HSE06 predicts that tetragonal BiTaO5 (P4/n, tetragonal) has a calculated minimum direct band gap of 2.415 eV and a harmonic average of the effective mass of holes over crystal directions of 1.597 m_e.
LDA gives monoclinic Cd2ZnMgS2Se2 (Pm, monoclinic) a formation energy per atom of -0.79 eV per atom.
LDA predicts that orthorhombic Pt4MoV (Pmmm, orthorhombic) has a DOS near E_F (about ±0.2 eV) of 0.667 states/eV per atom.
MACE-MPA-0 (machine-learned potential) gives orthorhombic InAuNi (Imma, orthorhombic) (+2% uniaxial strain along [010]) an elastic strain energy of 1.400 meV/atom and a uniaxial stress σ (positive in tension) of 1.191 GPa.